DFT results

hafnium zirconium tin selenide HfZrSn$_{2}$Se$_{8}$, two-dimensional structure; vdW-DF3-opt2; mixing energy relative to isostructural ZrSnSe$_{4}$ and HfSnSe$_{4}$ sheets: 0.067 meV/atom